Calculations on Pt4Mg5Ga [C2/m] with HSE12s+SOC (remark: doubtful: it includes the strain energy of another functional's geometry) yield an energy of mixing from Pt2Mg3 and Pt2Ga3 in the P-3m1 structure of -12.29 meV/atom.
With r²SCAN+SOC, we obtain for monoclinic Pt2MgGa2 [Cm] (remark: doubtful: it includes the strain energy of another functional's geometry) an energy of mixing from Pt2Mg3 and Pt2Ga3 in the P-3m1 structure of -67.89 meV/atom.